First-principles data

IGZO (space group P2/m), Ir on the Ga site, ordered cations, spin moment of 1 μB in the +3 charge state and 0 μB in the +2 charge state by r2SCAN meta-GGA (remark: one charge would lose its carrier to a band; such energies were too low in their lab check) → vertical emission energy if radiative (electron capture at charge +3) 1.62 eV, vertical photoionization energy (hole release from charge +3) 0.17 eV